SOGGA11-X run on Mg1 Pb6 S8 Zn1 [P-1, no. 2] (remark: doubtful: it includes the strain energy of another functional's geometry) finished: excess enthalpy over a mechanical mixture of C2/m MgPb3S4 and C2/m ZnPb3S4 = 1.169 meV atom⁻¹